GeS2 [P42/nmc], sheet, 2 layers by PBE+D3(BJ) → electron affinity χ 4.3 eV
wolframite-type zinc tungstate, (001) surface, t_film = 5.0 Å by HSE06@PBE → electron affinity χ 3.3 eV
CsNiCl3-type cesium cadmium bromide, (10-10) surface, t_film = 19.8 Å by GGA-PBEsol → electron affinity χ 2.8 eV
ordered In0.8Al0.2P [#44], (100) surface, t_film = 6.2 Å by PBE+D3 → electron affinity χ 4.5 eV
BiSbSe2Te [R3m], sheet, 1 layer by HSE06@PBE → electron affinity χ 4.4 eV
ScInN2 [P4/mmm], (110) surface, 9.1 Å film by GGA-PBEsol → electron affinity χ 3.8 eV
MoTe4Br [P-1], sheet, 2 layers by GGA-PBE → electron affinity χ 4.0 eV
BiScLi2S4 [#12], (010) surface, t_film = 7.6 Å by GGA-PBE → electron affinity χ 3.2 eV
CuPt-ordered InGaAs2 [R3m], (11-20) surface, 12.5 Å film by r2SCAN+D4 → electron affinity χ 4.0 eV
In2BAs3 [P3m1], (11-20) surface, 4.0 Å film by GGA-PBEsol → electron affinity χ 3.9 eV
ZnLiKS2 [#119], (100) surface, t_film = 5.9 Å by GGA-PBE → electron affinity χ 3.1 eV
Bi2InSbTe6 [Cm], sheet, 2 layers by r2SCAN+D4 (remark: doubtful) → electron affinity χ 4.7 eV